{"compound": "Zr4Ru7Ge6", "space_group": "Im-3m, no. 229", "method": "DFT (r2SCAN)", "lattice constant a [Å]": 8.137}
{"compound": "HfIrAl2", "space_group": "Cmcm, no. 63", "method": "DFT (r2SCAN)", "lattice constant a [Å]": 4.139, "lattice constant b [Å]": 9.583, "lattice constant c [Å]": 6.767}
{"compound": "8H-zinc sulphide", "space_group": "P6_3mc, no. 186", "system": "F_S (site 3 of 4), 12.5% F doping", "method": "DFT (r2SCAN)", "lattice constant a [Å]": 3.805, "lattice constant c [Å]": 24.43, "mean distance from the doped site to its 4 nearest neighbours [Å]": 2.208, "change in volume per atom [%]": -2.278}
{"compound": "Au2Ag3", "space_group": "I4/mmm, no. 139", "system": "Cd_Ag (next to 8 Ag and 4 Au), substitution level 1/15", "method": "DFT (r2SCAN)", "lattice constant a [Å]": 2.908, "lattice constant c [Å]": 20.62, "mean distance from the doped site to its 12 nearest neighbours [Å]": 2.921, "change in volume per atom [%]": 0.596}
{"compound": "Sc5Zr3N8", "space_group": "R-3m, no. 166", "system": "O_N (next to 3 Sc and 3 Zr), substitution level 1/16", "method": "DFT (r2SCAN)", "lattice constant a [Å]": 6.414, "lattice constant c [Å]": 15.71, "mean distance from the doped site to its 6 nearest neighbours [Å]": 2.303, "change in volume per atom [%]": -0.147}
{"compound": "PtAg3", "space_group": "R-3m, no. 166", "method": "DFT (r2SCAN)", "lattice constant a [Å]": 2.831, "lattice constant c [Å]": 28.59, "density [g/cm³]": 13.02, "mean distance to the nearest neighbour [Å]": 2.831, "shortest distance between two atoms [Å]": 2.831}
{"compound": "tetragonal lanthanum niobate", "system": "Ta_Nb, substitution level 1/8", "method": "DFT (r2SCAN)", "lattice constant a [Å]": 5.407, "lattice constant c [Å]": 11.62, "mean distance from the doped site to its 4 nearest neighbours [Å]": 1.869, "change in volume per atom [%]": 0.003}
{"compound": "Hf2N2O", "space_group": "I4/mmm, no. 139", "system": "Cl_O, substitution level 1/5", "method": "DFT (r2SCAN)", "lattice constant a [Å]": 4.017, "lattice constant c [Å]": 10.90, "mean distance from the doped site to its 2 nearest neighbours [Å]": 2.421, "change in volume per atom [%]": 2.563}
{"compound": "Mg2Cd2S3Te", "space_group": "P3m1", "method": "DFT (r2SCAN)", "lattice constant a [Å]": 4.218, "lattice constant c [Å]": 13.68}
{"compound": "silicon carbide", "space_group": "P3m1, no. 156", "method": "DFT (r2SCAN)", "lattice constant a [Å]": 6.155, "lattice constant c [Å]": 12.59}
{"compound": "IrPt3Si4", "space_group": "Pm, no. 6", "system": "Ag_Pt (site 3 of 3), 16.7% Ag doping", "method": "DFT (r2SCAN)", "lattice constant a [Å]": 5.565, "lattice constant b [Å]": 3.582, "lattice constant c [Å]": 6.025, "mean distance from the doped site to its 10 nearest neighbours [Å]": 2.693, "change in volume per atom [%]": 1.202}
{"compound": "SrY2Te4", "space_group": "Cmcm, no. 63", "method": "DFT (r2SCAN)", "lattice constant a [Å]": 4.429, "lattice constant b [Å]": 14.47, "lattice constant c [Å]": 15.20}
{"compound": "Sc8SnSb5", "space_group": "I-4, no. 82", "system": "Bi_Sb (site 1 of 2), substitution level 1/10", "method": "DFT (r2SCAN)", "lattice constant a [Å]": 8.726, "lattice constant c [Å]": 8.683, "mean distance from the doped site to its 8 nearest neighbours [Å]": 3.064, "change in volume per atom [%]": 0.585}
{"compound": "ordered YCu2Ga0.5Al1.5", "space_group": "C222, no. 21", "system": "Si_Al (4-fold site), substitution level 1/9", "method": "DFT (r2SCAN)", "lattice constant a [Å]": 5.787, "lattice constant b [Å]": 5.833, "lattice constant c [Å]": 10.00, "mean distance from the doped site to its 4 nearest neighbours [Å]": 2.375, "change in volume per atom [%]": -0.729}
{"compound": "Ba3O2", "space_group": "I4_1md, no. 109", "method": "DFT (r2SCAN)", "lattice constant a [Å]": 7.815, "lattice constant c [Å]": 12.16, "density [g/cm³]": 3.972, "mean distance to the nearest neighbour [Å]": 2.535, "shortest distance between two atoms [Å]": 2.533}
{"compound": "Mg2Pb2SnS5", "space_group": "C2/m", "system": "Na substituting for Mg, 1 in 6", "method": "DFT (r2SCAN)", "lattice constant a [Å]": 6.842, "lattice constant b [Å]": 3.950, "lattice constant c [Å]": 16.90, "mean distance from the doped site to its 6 nearest neighbours [Å]": 2.855, "change in volume per atom [%]": 0.337}